Computed values

Zr3Au5 in P4/mmm by DFT (r2SCAN) => real permittivity ε′ at 633 nm 6.0, Im(ε) at 633 nm 19
Pd3AgHg2 in Cmmm by DFT (r2SCAN) => real permittivity ε′ at 633 nm -5.4, Im(ε) at 633 nm 15
Ni2MnAl in P4/mmm by DFT (r2SCAN) => real permittivity ε′ at 633 nm -1.6, Im(ε) at 633 nm 15
SrAu11Zn in C2/m by DFT (r2SCAN) => real permittivity ε′ at 633 nm -13, Im(ε) at 633 nm 11
Mg5Rh6In in Immm by DFT (r2SCAN) => real permittivity ε′ at 633 nm -4.6, Im(ε) at 633 nm 13
LaMg4Rh in Pmma by DFT (r2SCAN) => real permittivity ε′ at 633 nm -9.5, Im(ε) at 633 nm 14
Sc3NS2 in P-3m1 by DFT (r2SCAN) => real permittivity ε′ at 633 nm -1.6, Im(ε) at 633 nm 2.0
Ac2Sc2Ge2C in I4/mmm by DFT (r2SCAN) => real permittivity ε′ at 633 nm 2.7, Im(ε) at 633 nm 14
Ti3Ir in Fm-3m by DFT (r2SCAN) => real permittivity ε′ at 633 nm 2.6, Im(ε) at 633 nm 27
ErTiSi in P4/nmm by DFT (r2SCAN) => real permittivity ε′ at 633 nm 11, Im(ε) at 633 nm 19
HoNiAl4 in Cmcm by DFT (r2SCAN) => real permittivity ε′ at 633 nm 0.83, Im(ε) at 633 nm 24
Cr2GeS4 in Fd-3m by DFT (r2SCAN) => real permittivity ε′ at 633 nm 6.4, Im(ε) at 633 nm 6.3
YAlSi in Cmcm by DFT (r2SCAN) => real permittivity ε′ at 633 nm 5.9, Im(ε) at 633 nm 21
Cr2C in Pnnm by DFT (r2SCAN) => real permittivity ε′ at 633 nm -3.2, Im(ε) at 633 nm 29
BaAu2In2 in Pnma by DFT (r2SCAN) => real permittivity ε′ at 633 nm -10, Im(ε) at 633 nm 12
CaPt2GaGe in P4/nmm by DFT (r2SCAN) => real permittivity ε′ at 633 nm -11, Im(ε) at 633 nm 13
W2BeB in Amm2 by DFT (r2SCAN) => real permittivity ε′ at 633 nm -0.80, Im(ε) at 633 nm 16
La2Au3ZnAl4 in P-4m2 by DFT (r2SCAN) => real permittivity ε′ at 633 nm -0.38, Im(ε) at 633 nm 14
Ba2AgSb in Amm2 by r2SCAN+rVV10 => real permittivity ε′ at 633 nm 4.8, Im(ε) at 633 nm 7.2
Zr2Cu2Zn in P4/mbm by DFT (r2SCAN) => real permittivity ε′ at 633 nm 0.71, Im(ε) at 633 nm 22
YSc2MgGa4 in R-3m by DFT (r2SCAN) => real permittivity ε′ at 633 nm -3.4, Im(ε) at 633 nm 25
BaCaNiZn in R3m by r2SCAN+rVV10 => real permittivity ε′ at 633 nm -8.7, Im(ε) at 633 nm 12
MgMnGe in P4/nmm by DFT (r2SCAN) => real permittivity ε′ at 633 nm 13, Im(ε) at 633 nm 20
MgIrGe in P-62m by DFT (r2SCAN) => real permittivity ε′ at 633 nm 0.27, Im(ε) at 633 nm 23